Computed values

[r2SCAN+rVV10] free-standing (111) slab of polar orthorhombic (Pca21) ZrO2 with 5 cation layers, clean slab with relaxed in-plane lattice vectors, areas from the initial (as-cut) cell, polar axis along [001] (remark: not checked against measurements): lower principal in-plane strain from the bulk's lattice (positive if tensile) = -1.54 %, higher principal in-plane strain from the bulk's lattice (positive if tensile) = -0.69 %